At the SevenNet-0 (machine-learned potential) level, GaTaO4 (space group Imm2) shows an E_form of -2.41 eV/atom.
According to HSE06, Ba2MnWO6 (space group I4/mmm) (remark: not the ground state) has an E_form of -2.62 eV/atom.